DFT results

compound; space group; system; functional; γ_surf [J m⁻²]
half-Heusler ScNiBi; F-43m; (110) surface, 10.9 Å film; DFT (r2SCAN); 1.29